HSE06 + one-dimensional multiphonon theory run on 4H-silicon carbide (#186), H_i-V_C associate, cubic-like C lattice site (k), N↑ − N↓ = 1 at charge +2 and 0 at charge +1 (moments in μB), local-minimum but not lowest-energy structure at charge +2 (remark: one charge is never the lowest (negative U); such values missed their lab check badly, and real capture can be far faster) finished: hole capture cross-section σ_p at 300 K via direct multiphonon emission, defect charge q = +1 before capture = 2.7e-17 cm², hole capture cross-section σ_p at 150 K via direct multiphonon emission, defect charge q = +1 before capture = 5.2e-18 cm², hole capture cross-section σ_p at 450 K via direct multiphonon emission, defect charge q = +1 before capture = 5.3e-17 cm², direct multiphonon hole capture coefficient at 300 K for the defect in charge state +1 = 2.5e-10 cm³/s, thermal activation energy of σ_p near 300 K, hole capture by the defect in charge state +1 = 0.05 eV